DFT results

We ran DFT (PBE) on tetragonal GeGa$_{2}$Te$_{4}$ (space group I-4m2) and found that its volume is 29 Å3/atom.

We ran DFT (PBE) on monoclinic Sb$_{2}$AsPO$_{10}$ (space group C2) (-0.75% uniaxial deformation along [001]) and found that its maximum distance from As to its first-shell neighbors is 1.719 angstrom and its ⟨ε$_{⊥}$⟩ is 0.056 %.